Simulation summary

Within r2SCAN+U, BaF<sub>5</sub>Ni (space group Immm, No. 71) is found to have a 5p orbital population per Ba atom (occupied states) of 6.0, an occupied Ba 5p band centre relative to the VBM of -8.95 eV, a 3d orbital population per Ni atom (occupied states) of 7.9, an occupied Ni 3d band centre relative to the VBM of -2.67 eV, a 2p orbital population per F atom (occupied states) of 5.7 and an occupied F 2p band centre relative to the VBM of -1.99 eV. KZn4P3 (space group R-3m) was studied in r²SCAN, where its 3p orbital population per K atom (occupied states) equals 6.0, its occupied K 3p band centre relative to the VBM equals -14.69 eV, its 3d orbital population per Zn atom (occupied states) equals 10, its occupied Zn 3d band centre relative to the VBM equals -7.43 eV, its 3p orbital population per P atom (occupied states) equals 4.8 and its occupied P 3p band centre relative to the VBM equals -2.96 eV. Within r²SCAN, Ba<sub>2</sub>Ga<sub>2</sub>O<sub>5</sub> (space group Imma, No. 74) is found to have a 2p orbital population per O atom (occupied states) of 5.1 and an occupied O 2p band centre relative to the VBM of -1.73 eV. LaPd<sub>2</sub>Si<sub>2</sub> (space group P4/nmm, No. 129) was studied in r²SCAN, where its 5d orbital population per La atom (occupied states) equals 2.2, its band center ε_5d − E<sub>F</sub> of occupied La states equals -2.62 eV, its 4f orbital population per La atom (occupied states) equals 0.2, its band center ε_4f − E<sub>F</sub> of occupied La states equals -2.12 eV, its 4d orbital population per Pd atom (occupied states) equals 9.2 and its band center ε_4d − E<sub>F</sub> of occupied Pd states equals -3.96 eV. AgAl<sub>4</sub>Ge<sub>3</sub>Sr<sub>2</sub> (space group P-4m2, No. 115) was studied in r²SCAN, where its 4d orbital population per Ag atom (occupied states) equals 9.8, its band center ε_4d − E<sub>F</sub> of occupied Ag states equals -5.78 eV, its 3p orbital population per Al atom (occupied states) equals 2.2, its band center ε_3p − E<sub>F</sub> of occupied Al states equals -4.08 eV, its 4s orbital population per Ge atom (occupied states) equals 1.4 and its band center ε_4s − E<sub>F</sub> of occupied Ge states equals -9.26 eV. Within r²SCAN, Zn5GaAl6 (space group C2/m) is found to have a 3p orbital population per Al atom (occupied states) of 2.5 and a band center ε_3p − E<sub>F</sub> of occupied Al states of -4.65 eV. Within r²SCAN, Ga<sub>2</sub>LaPd (space group R-3m, No. 166) is found to have a 4s orbital population per Ga atom (occupied states) of 1.1, a band center ε_4s − E<sub>F</sub> of occupied Ga states of -6.16 eV, a 4p orbital population per Ga atom (occupied states) of 2.1 and a band center ε_4p − E<sub>F</sub> of occupied Ga states of -2.39 eV. Within r²SCAN, In<sub>2</sub>Mg<sub>2</sub>Pd (space group I4<sub>1</sub>/amd, No. 141) is found to have a 4d orbital population per Pd atom (occupied states) of 9.5, a band center ε_4d − E<sub>F</sub> of occupied Pd states of -3.46 eV, a 5s orbital population per In atom (occupied states) of 1.4, a band center ε_5s − E<sub>F</sub> of occupied In states of -5.53 eV, a 5p orbital population per In atom (occupied states) of 2.6 and a band center ε_5p − E<sub>F</sub> of occupied In states of -2.80 eV. SrNi4As2 (space group Cmmm) was studied in r²SCAN, where its 3d orbital population per Ni atom (occupied states) equals 8.9, its band center ε_3d − E<sub>F</sub> of occupied Ni states equals -1.82 eV, its 4s orbital population per As atom (occupied states) equals 1.7, its band center ε_4s − E<sub>F</sub> of occupied As states equals -11.87 eV, its 4p orbital population per As atom (occupied states) equals 4.1 and its band center ε_4p − E<sub>F</sub> of occupied As states equals -4.11 eV. Within r2SCAN+U, NiO<sub>6</sub>RuTe (space group P-31c, No. 163) is found to have a 5p orbital population per Te atom (occupied states) of 1.3, a band center ε_5p − E<sub>F</sub> of occupied Te states of -7.33 eV, a 2p orbital population per O atom (occupied states) of 4.9 and a band center ε_2p − E<sub>F</sub> of occupied O states of -4.61 eV. Within r²SCAN, GaNiV<sub>2</sub> (space group Immm, No. 71) is found to have a 3d orbital population per V atom (occupied states) of 4.0, a band center ε_3d − E<sub>F</sub> of occupied V states of -1.57 eV, a 3d orbital population per Ni atom (occupied states) of 8.8, a band center ε_3d − E<sub>F</sub> of occupied Ni states of -2.16 eV, a 4s orbital population per Ga atom (occupied states) of 1.2 and a band center ε_4s − E<sub>F</sub> of occupied Ga states of -7.28 eV. CoRhTe<sub>4</sub> (space group P2<sub>1</sub>/c, No. 14) was studied in r²SCAN, where its 3d orbital population per Co atom (occupied states) equals 7.9, its band center ε_3d − E<sub>F</sub> of occupied Co states equals -2.01 eV, its 4d orbital population per Rh atom (occupied states) equals 8.3, its band center ε_4d − E<sub>F</sub> of occupied Rh states equals -3.20 eV, its 5s orbital population per Te atom (occupied states) equals 1.8 and its band center ε_5s − E<sub>F</sub> of occupied Te states equals -12.19 eV. Within r2SCAN+rVV10, FeNb<sub>3</sub>S<sub>2</sub>Se<sub>8</sub> (space group Pm, No. 6) is found to have a 3d orbital population per Fe atom (occupied states) of 6.4, a band center ε_3d − E<sub>F</sub> of occupied Fe states of -3.01 eV, a 4d orbital population per Nb atom (occupied states) of 4.0, a 4p orbital population per Se atom (occupied states) of 4.2, a band center ε_4p − E<sub>F</sub> of occupied Se states of -3.62 eV and a 3p orbital population per S atom (occupied states) of 4.5. Within r²SCAN, La2NiCu (space group Amm2) is found to have a 3d orbital population per Cu atom (occupied states) of 9.6 and a band center ε_3d − E<sub>F</sub> of occupied Cu states of -3.36 eV. CaRhAuGa2 (space group P4/nmm) was studied in r²SCAN, where its 4p orbital population per Ga atom (occupied states) equals 2.3 and its band center ε_4p − E<sub>F</sub> of occupied Ga states equals -3.14 eV. Ga<sub>9</sub>Sr<sub>5</sub> (space group Cmcm, No. 63) was studied in r²SCAN, where its 4s orbital population per Ga atom (occupied states) equals 1.2, its band center ε_4s − E<sub>F</sub> of occupied Ga states equals -6.28 eV, its 4p orbital population per Ga atom (occupied states) equals 2.5 and its band center ε_4p − E<sub>F</sub> of occupied Ga states equals -2.38 eV. Within r2SCAN+rVV10, C<sub>5</sub>H<sub>4</sub>ClNO<sub>3</sub>S (space group P2<sub>1</sub>/c, No. 14) is found to have a 2p orbital population per C atom (occupied states) of 2.7, an occupied C 2p band centre relative to the VBM of -5.13 eV, a 1s orbital population per H atom (occupied states) of 0.6, an occupied H 1s band centre relative to the VBM of -6.36 eV, a 2p orbital population per O atom (occupied states) of 4.9 and an occupied O 2p band centre relative to the VBM of -2.34 eV. Within r²SCAN, As<sub>2</sub>Si<sub>2</sub>Zr<sub>5</sub> (space group Cmce, No. 64) is found to have a 4d orbital population per Zr atom (occupied states) of 3.2, a band center ε_4d − E<sub>F</sub> of occupied Zr states of -2.41 eV, a 3p orbital population per Si atom (occupied states) of 3.0, a band center ε_3p − E<sub>F</sub> of occupied Si states of -3.34 eV, a 4s orbital population per As atom (occupied states) of 1.5 and a band center ε_4s − E<sub>F</sub> of occupied As states of -11.70 eV. Ga<sub>2</sub>LaMg<sub>2</sub>Pd<sub>2</sub> (space group R-3m, No. 166) was studied in r²SCAN, where its 5d orbital population per La atom (occupied states) equals 2.1, its band center ε_5d − E<sub>F</sub> of occupied La states equals -2.19 eV, its 4f orbital population per La atom (occupied states) equals 0.2, its band center ε_4f − E<sub>F</sub> of occupied La states equals -1.55 eV, its 4d orbital population per Pd atom (occupied states) equals 9.4 and its band center ε_4d − E<sub>F</sub> of occupied Pd states equals -3.43 eV. Within r2SCAN+rVV10, ordered InTe<sub>0.75</sub>Se<sub>0.25</sub> (space group Pmn2<sub>1</sub>, No. 31) is found to have a 5s orbital population per In atom (occupied states) of 1.4, an occupied In 5s band centre relative to the VBM of -4.69 eV, a 5p orbital population per In atom (occupied states) of 1.4, a 5s orbital population per Te atom (occupied states) of 1.7, an occupied Te 5s band centre relative to the VBM of -11.35 eV and a 5p orbital population per Te atom (occupied states) of 4.3. Within r²SCAN, BaO<sub>6</sub>Pb<sub>2</sub>Te (space group P2<sub>1</sub>/c, No. 14) is found to have a 5s orbital population per Te atom (occupied states) of 0.7, an occupied Te 5s band centre relative to the VBM of -9.11 eV, a 5p orbital population per Te atom (occupied states) of 1.2, an occupied Te 5p band centre relative to the VBM of -4.95 eV, a 2p orbital population per O atom (occupied states) of 5.1 and an occupied O 2p band centre relative to the VBM of -2.21 eV. LaPtZnGe2 (space group P4/nmm) was studied in r²SCAN, where its 3d orbital population per Zn atom (occupied states) equals 9.9, its band center ε_3d − E<sub>F</sub> of occupied Zn states equals -7.71 eV, its 4s orbital population per Ge atom (occupied states) equals 1.5, its band center ε_4s − E<sub>F</sub> of occupied Ge states equals -9.01 eV, its 4p orbital population per Ge atom (occupied states) equals 3.1 and its band center ε_4p − E<sub>F</sub> of occupied Ge states equals -3.42 eV. Within r²SCAN, Hf<sub>3</sub>N<sub>8</sub>TaZr<sub>4</sub> (space group R-3m, No. 166) is found to have a 2p orbital population per N atom (occupied states) of 4.1 and a band center ε_2p − E<sub>F</sub> of occupied N states of -5.77 eV. Within r²SCAN, Fe<sub>9</sub>Hf<sub>2</sub>La (space group R-3m, No. 166) is found to have a 3d orbital population per Fe atom (occupied states) of 6.7 and a band center ε_3d − E<sub>F</sub> of occupied Fe states of -2.42 eV. Within r²SCAN, N<sub>4</sub>ScTaTi<sub>2</sub> (space group P2/m, No. 10) is found to have a 3d orbital population per Sc atom (occupied states) of 1.6, a band center ε_3d − E<sub>F</sub> of occupied Sc states of -4.56 eV, a 3d orbital population per Ti atom (occupied states) of 2.5, a band center ε_3d − E<sub>F</sub> of occupied Ti states of -3.87 eV, a 5d orbital population per Ta atom (occupied states) of 3.2 and a band center ε_5d − E<sub>F</sub> of occupied Ta states of -4.88 eV. CaMgIr (space group Pnma) was studied in r²SCAN, where its 5d orbital population per Ir atom (occupied states) equals 8.9 and its band center ε_5d − E<sub>F</sub> of occupied Ir states equals -1.57 eV. La<sub>3</sub>Pt<sub>3</sub>Zn (space group Cmcm, No. 63) was studied in r²SCAN, where its 5d orbital population per La atom (occupied states) equals 2.2, its band center ε_5d − E<sub>F</sub> of occupied La states equals -2.59 eV, its 4f orbital population per La atom (occupied states) equals 0.2, its band center ε_4f − E<sub>F</sub> of occupied La states equals -2.47 eV, its 5d orbital population per Pt atom (occupied states) equals 9.0 and its band center ε_5d − E<sub>F</sub> of occupied Pt states equals -3.50 eV. Within r²SCAN, Au<sub>2</sub>SnY (space group P6<sub>3</sub>/mmc, No. 194) is found to have a 5p orbital population per Sn atom (occupied states) of 3.2 and a band center ε_5p − E<sub>F</sub> of occupied Sn states of -3.02 eV. Within r²SCAN, CaPdSr<sub>3</sub> (space group C2/m, No. 12) is found to have a 4d orbital population per Pd atom (occupied states) of 9.8 and a band center ε_4d − E<sub>F</sub> of occupied Pd states of -3.02 eV. LaAc2CuS5 (space group Cmc21) was studied in r²SCAN, where its 5f orbital population per Ac atom (occupied states) equals 0.4, its occupied Ac 5f band centre relative to the VBM equals -2.78 eV, its 3p orbital population per S atom (occupied states) equals 4.7 and its occupied S 3p band centre relative to the VBM equals -3.00 eV. KSe<sub>5</sub>Sr<sub>2</sub>U (space group Immm, No. 71) was studied in r2SCAN+rVV10, where its 3p orbital population per K atom (occupied states) equals 6.0, its occupied K 3p band centre relative to the VBM equals -14.13 eV, its 6d orbital population per U atom (occupied states) equals 2.8, its 5f orbital population per U atom (occupied states) equals 2.9, its occupied U 5f band centre relative to the VBM equals -1.17 eV and its 4p orbital population per Se atom (occupied states) equals 4.8. Br<sub>5</sub>CK<sub>2</sub>OOs (space group Pnma, No. 62) was studied in r2SCAN+rVV10, where its 2p orbital population per O atom (occupied states) equals 4.4, its occupied O 2p band centre relative to the VBM equals -5.78 eV, its 4p orbital population per Br atom (occupied states) equals 5.4 and its occupied Br 4p band centre relative to the VBM equals -2.06 eV.